Calculated properties

With r2SCAN, we obtain for Ir₂AsPO₈ (Imm2, orthorhombic) (remark: doubtful: the cell and its end members may not have kept one structure) a formation energy referenced to the I41md phases of IrAsO₄ and IrPO₄ of 7.885 meV per atom.